DFT results

bare monoclinic HfO2(-111), C atom (bonded to H, C and S; one of 2 alike) of intact adsorbed thiophene, coverage 0.76 per nm²
functional: PBEsol ΔSCF on r²SCAN+rVV10 geometries
remark: its lab check passed, but had no case like this
binding energy E_b of the carbon 1s level with respect to the vacuum level of the surface without adsorbates (calibrated to one measured line): 290.41 eV

hexagonal WC (P-6m2), Bi_W
functional: optB86b-vdW on r²SCAN geometries
remark: not checked against measurements
dissolution energy of Bi with elemental bulk Bi and W as reference states: 8.20 eV

antipolar orthorhombic (Pbca) ZrO2 with Ce on 12.5% of the cation sites, clamped to the polar phase's (111) plane at +2% biaxial strain, in its own lowest orientation, one quasi-random Zr28Ce4O64 cell
functional: HSE06 on r²SCAN+rVV10 geometries
remark: not checked against measurements
computed band gap (counting any defect levels): 3.81 eV

sapphire (Al2O3), Si_Al-C_Al associate, charge -1, spin 1/2, about C1 symmetry, nucleus: O with 1 Si at 1.63 Å and 2 Al at 1.84 to 1.85 Å, 2.48 Å from the atom with the most spin
functional: r²SCAN on HSE06 geometries
¹⁷O quadrupole coupling constant: 4.49 MHz
integrated spin magnetization in the atom's Voronoi volume: 0.020 electrons

Ru at the Σ17 (410)[001] symmetric tilt grain boundary in fcc Cu, 1.26 solute atoms per nm²
functional: RPBE
remark: the same calculation in r2SCAN missed its lab check
segregation energy at the most favorable segregation site, referenced to the lowest-energy bulk Cu site (negative means segregation is favorable): -0.04 eV

HF-induced Ga–O cleavage of Ga(OH)2(H2O)–OSn(OH)3 in the aqueous phase (cluster representing an oxide of In, Ga, Zn or Sn, such as IGZO or ITO), 3 further explicit waters, etchant at 1 mol/L, a path on which the metal first binds the new group
functional: LC-ωPBE-D3(BJ)/SMD//B3LYP-D4
remark: this method missed its lab check; includes the metal's uptake of water; the metal may hold too few waters; forms with a further bridge, which can be much lower, were left out
ΔG_RC relative to isolated reactants (T = 25 °C): -65.6 kJ mol⁻¹
G(TS1) − ΣG(isolated reactants) at 25 °C (Ga–F bond formation and 3 H transfers): -52.5 kJ mol⁻¹
Gibbs free energy change ΔG on going from the separated reactants to the second TS (Ga–O scission) at 25 °C: -54.5 kJ mol⁻¹
product-complex free energy at 25 °C, referenced to the free reactants: -63.1 kJ mol⁻¹

hexagonal TaSi2 (P6_222), free-standing (10-10) nanofilm (thickness 0.78 nm), 11 atomic layers, both faces Si-terminated and cut 0.66 Å above the next Si layer, 300 K, current along [0001]
functional: RPBE on rescaled r²SCAN geometries
remark: not checked against measurements
conductance per unit width in the ballistic limit: 3.46 G₀/nm
ballistic electrical conductance divided by cross-section area: 0.340 ×10¹⁵ S/m²
ballistic conductance per unit area normalised by its bulk value: 1.02
fraction of bulk conductivity at the same constant scattering time: 0.551

Pt2Si (I4/mmm), free-standing 0.77 nm diameter [001] nanowire, 18 atoms per repeat, as Pt12Si6
functional: DFT-r2SCAN
fraction of bulk bonds broken in the ideal cut (bond cutoff 2.97 Å): 36 %
proportion of under-coordinated atoms in the unrelaxed, as-cut geometry: 83 %

a Si dangling bond (backed by three O) with added Br near the interface of SiO2 on the polar faces of 4H-SiC, 4.6 Å into the amorphous SiO2 from interface 1, the Si face, (0001), of 4H-SiC against SiO2
functional: DFT-HSE06
remark: one site in one model
total spin magnetization in charge state 0: 0.00 μ_B
distance from the Br atom to its nearest bonded neighbor, Si, in the 0 charge state: 2.177 Å
IAO charge of the Br atom, charge state 0: -0.20 e

ordered In0.5Ga0.5As, arsenic recoil atom, CuAu-ordered zinc blende structure, bonded to 2 Ga and 2 In, 144-atom cell at 0 K, kicked about 3° off [111], 70° from pointing at a bonded neighbour, on a line that passes 2.2 Å from the As atom 3.3 Å ahead, one trajectory after a recoil of 9.95 eV
functional: r²SCAN molecular dynamics
ΔE_pot at 60.95 fs (relative to the pristine crystal): 7.20 eV
ΔE_pot at 90.76 fs (relative to the pristine crystal): 8.29 eV
ΔE_pot at 135.76 fs (relative to the pristine crystal): 7.91 eV
ΔE_pot at 203.26 fs (relative to the pristine crystal): 8.78 eV
ΔE_pot at 300.76 fs (relative to the pristine crystal): 7.92 eV

amorphous mixed oxide of indium, gallium and zinc in the atomic proportions 2:1:2, O atom (bonded to 2 In and 1 Zn; 3.21 Å from the defect) at an O vacancy (charge 0; the missing O was bonded to 2 In and 1 Ga; nearest metals In at 1.5 Å, In at 2.0 Å, Ga at 2.1 Å, Ga at 3.2 Å and Zn at 3.4 Å)
functional: HSE06 on r²SCAN geometries
remark: such values missed their lab check; a learned potential made the glass
¹⁷O quadrupolar coupling constant C_Q: 4.06 MHz

interstitial H in amorphous In-Sc oxide (In:Sc = 5:1), Fermi level at the conduction band minimum, against ½H2
functional: HISS
remark: a learned potential made the glass; not checked against measurements
σ(E_f) over sites, q = +1: 0.11 eV
σ(E_form) over sites (q = -1, hydride only at q = -1): 0.38 eV

gas-phase dissociation Mg(NEtMe)2⁻ → Mg(NEtMe)⁻ + NEtMe
functional: ωB97M-V//ωB97X-D3(BJ)
remark: not checked against measurements
dissociation energy at 0 K: 2.04 eV

fivefold-coordinated site on the α-AlF3 (01-12) surface, reaction Al* + 3 F* + 3 iPrOH(g) → Al vacancy + Al(OiPr)3(g) + 3 HF(g) at a top Al atom (originally bonded to 5 F), 1.92 nm² cell
functional: RPBE//r²SCAN+rVV10
remark: r2SCAN+rVV10 missed its lab check on which materials etch
energy of the overall reaction per atom removed: 4.99 eV

cubic ordered AlSb0.125As0.875 (F-43m), Cu_i, an ordered alloy
functional: DFT-HSE06
d_NN(Cu–As) at q = +1: 2.48 Å

the gas-phase protolysis VOCl3 + (CH3)2NNH2 → VO(CH3N(CH3)NH)Cl2 + HCl
functional: r²SCAN-D4//ωB97X-D3(BJ)
remark: the same calculation in ωB97M-V missed its lab check on transition metals' reaction enthalpies
enthalpy of reaction at 298 K: -30.3 kJ mol⁻¹

a-In-Zn-O (cation ratio In:Zn = 1:2), O atom (of a hydroxyl; neighbours Zn at 2.04 Å (which has 4 O), In at 2.17 Å (6 O), In at 2.24 Å (5 O); H at 0.979 Å; 0.98 Å from the defect) at interstitial H (charge +1; as a hydroxyl; nearest metals Zn at 2.5 Å, In at 2.5 Å, In at 2.7 Å, In at 2.7 Å and In at 2.8 Å)
functional: r²SCAN with a full core hole
remark: such values missed their lab check; a learned potential made the glass
chemical shift of the O K absorption edge onset vs. the same atom with the defect absent: 2.10 eV
O K-edge XANES centroid shift (same atom, with defect minus without): 1.06 eV

Li/Y co-doped rocksalt ZnO with 16.7% Li and 16.7% Y on the cation sites, stress-free, one quasi-random Zn32Li8Y8O48 cell
functional: r²SCAN+rVV10
O effective coordination number: 5.6
average length of bonds to O: 2.156 Å

(101) face of alpha-cristobalite SiO2 carrying 4.9 hydroxyls per square nanometre as single silanols, O atom (in GeH3O3; bonded to H and O; accepting an H bond from O, donating an H bond to O) of the adsorbed product of the step O-GeH3* + O3 → O-GeH2(OOOH)* (earlier: Ge2H6 binds at O-H and loses GeH3 as GeH4; GeH3 = germyl), coverage 0.61 per nm²
functional: PBEsol ΔSCF on r²SCAN+rVV10 geometries
remark: its lab check passed, but had no case like this; the product may have lower forms
binding energy E_b of the oxygen 1s level with respect to the vacuum level of the surface without adsorbates (calibrated to one measured line): 539.44 eV
O 1s CLS relative to the substrate component: 1.50 eV

cubic AlOs (Pm-3m), free-standing (110) nanofilm (thickness 1.91 nm), 9 atomic layers, 300 K, current along [001]
functional: PBEsol + non-self-consistent spin-orbit coupling on rescaled r²SCAN geometries
remark: not checked against measurements
conductance per unit width in the ballistic limit: 25.0 G₀/nm
ballistic electrical conductance divided by cross-section area: 1.02 ×10¹⁵ S/m²
ballistic conductance per unit area normalised by its bulk value: 0.840
fraction of bulk conductivity at the same constant scattering time: 0.627

MoO2F2(ads) → MoOF2(ads) + O(ads) on Mo(110) at a Si precoverage of 10.7 nm⁻², 1.12 nm² cell
functional: harmonic transition-state theory on optB88-vdW//rev-vdW-DF2
remark: the same calculation in rev-vdW-DF2 missed its lab check on clean surfaces' barriers; the surface itself rearranges; an adsorbed state may be short-lived; the barrier may be too high, as the path starts above the reactants' lowest state; may be too fast, as any rise to the separated fragments isn't counted
log10 of the forward rate constant in s⁻¹ at 200 °C: 1.2
log10 of the forward rate constant in s⁻¹ at 300 °C: 3.3
log10 of the forward rate constant in s⁻¹ at 400 °C: 4.8

bare Si0.5Ge0.5(100) in the p(2×2) buckled-dimer reconstruction, Zn atom (bonded to 2 C, and to Ge of the surface) of intact adsorbed ZnEt2, coverage 0.82 per nm²
functional: r²SCAN ΔSCF on r²SCAN+rVV10 geometries
remark: its lab check passed, but had no case like this; one random arrangement of the alloy; its calibration, in a metal, may not carry over; at best metastable, as a reacted form is lower
binding energy E_b of the zinc 2p3/2 level with respect to the vacuum level of the surface without adsorbates (calibrated to one measured line): 1026.28 eV

amorphous mixed oxide of indium, gallium and zinc in the atomic proportions 1:3:2, Ga atom (bonded to 4 O; 2.95 Å from the defect) at an O vacancy (charge +2; the missing O was bonded to 2 In, 1 Ga and 1 Zn; nearest metals Zn at 2.2 Å, In at 2.3 Å, In at 2.3 Å, Ga at 2.9 Å and Ga at 3.2 Å)
functional: HSE06 on r²SCAN geometries
remark: such values missed their lab check; a learned potential made the glass
C_Q (e²qQ/h) of ⁷¹Ga: 44.2 MHz

polar orthorhombic ZrO2 (space group Pca2_1) with 3.12% of the cations replaced by Sr and 6.25% by Nb, stress-free, one quasi-random Zr29Nb2SrO64 cell, uniform polarization reversal through the tetragonal structure
functional: DFT (LDA)
remark: not checked against measurements
energy difference between the reversed and initial states at fixed dopant positions: -4.8 meV per formula unit
switched charge density along c divided by two (P_s): 56.6 μC/cm²

fluorinated bixbyite In2O3(111), F areal density 3.4 × 10¹⁴ cm⁻², ligand transfer F* + SiHCl(CH3)2 → H* + SiFCl(CH3)2, which hands H to a top In atom (originally bonded to 3 O and 3 F), 1.78 nm² cell
functional: rev-vdW-DF2//r²SCAN+rVV10
remark: r2SCAN+rVV10 missed its lab check on barriers; the reagent may bind far more strongly at the surface's O
activation energy from the adsorbed state: 0.89 eV
overall barrier including desorption (largest rise from any state to a later one): 0.89 eV

SiH* + * → H* + Si* on Pt(111), with * a surface site
functional: non-spin-polarized r²SCAN+rVV10//rev-vdW-DF2 in VASP
remark: the same calculation in rev-vdW-DF2 missed its lab check; these minima needn't be the lowest
forward reaction barrier relative to the local minimum directly before the TS: 0.838 eV
reverse barrier height measured from the first local minimum past the saddle point: 0.675 eV

amorphous mixed oxide of indium, gallium and zinc in the atomic proportions 1:1:4, O atom (bonded to 2 In and 2 Zn; 2.57 Å from the defect) at an O vacancy holding two H (charge 0; as two H on metals; the missing O was bonded to 1 In, 1 Ga and 2 Zn; nearest metals Ga at 1.8 Å, Zn at 2.1 Å, In at 2.4 Å, Zn at 2.6 Å and Ga at 3.3 Å)
functional: DFT-r2SCAN
remark: such values missed their lab check; a learned potential made the glass
¹⁷O quadrupolar coupling constant C_Q: -0.87 MHz
η (EFG): 0.77

V_Al near the interfaces of Si3N4 on polar-terminated Al0.25Ga0.75N, 3.9 Å into the Al0.25Ga0.75N from interface 2, the N face, (000-1), of Al0.25Ga0.75N against Si3N4, at a site bonded to 4 N
functional: DFT-HSE06
remark: one site in one model; a nearby site is lower; a lower state of another sort isn't counted; this method missed its lab check
effective Hubbard correlation energy U of the defect at charge -1: 0.56 eV

Si diffusion along the Σ5(210)[001] symmetric tilt GB in bcc W
functional: RPBE
remark: the same calculation in r2SCAN missed its lab check; may depend on the cell's width
ΔE for moving the solute from its most stable bulk W site to the segregation site (negative = downhill): -2.14 eV

ordered Hf0.5Zr0.5O2 (Cmmm), Sr_Zr, in the growth that favours it most, with chemical potentials relative to the elements of -5.72 eV for Sr and -9.04 eV for Zr
functional: r²SCAN with HSE06 band edges
remark: the host itself is unstable; the chemical potentials are unsure; not checked against measurements
E_f(q = 0, E_F = E_VBM): 5.42 eV
E_f(q = -2, E_F = E_VBM): 6.33 eV
defect formation enthalpy with the Fermi energy at midgap: 1.04 eV

interstitial O near the interface of amorphous Al2O3 on amorphous In3GaZn2O8, 2.3 Å into the amorphous Al2O3 from interface 1, bonded to 2 O at charge +2, bonded to 1 Al + 1 In + 1 Zn at charge -2
functional: DFT-HSE06
remark: one site in one model; the glass itself may hold the carrier; not converged with the cell's size; its depth differs with its charge; this method missed its lab check; includes rebonding
mass-weighted atomic displacement on charge capture or emission, ΔQ (+2/+1): 18.4 amu^½ Å

the reaction Ir(cod)(Cp)* → Ir(cyclo[CCHCHCHCH])(cod)* + H* on Ir(111) precovered with 7.4 O per nm², 1.61 nm² cell, cod: 1,5-cyclooctadiene
functional: rev-vdW-DF2
remark: the barrier may be too high, as the path starts above the reactants' lowest state
breaking C-H bond distance at the TS: 1.65 Å
magnitude of the TS imaginary frequency with the slab atoms held fixed: 861 1/cm
net charge on the adsorbate at the saddle point (Bader partitioning): 0.42 e
ZPE(TS) − ZPE(reactant state): -0.17 eV